Calculated properties

- InGaZnO4, O recoil, layered, Ga/Zn-ordered structure, axes b < a < c, bonded to 3 In and 1 Zn, 182-atom cell at 0 K, kicked about 3° off [001], 60° from pointing at a bonded neighbour, on a line that passes 1.7 Å from the Zn atom 4.1 Å ahead, one trajectory after a recoil of 14.3 eV: r²SCAN molecular dynamics final distance of the primary recoil atom from its original lattice site 3.4 Å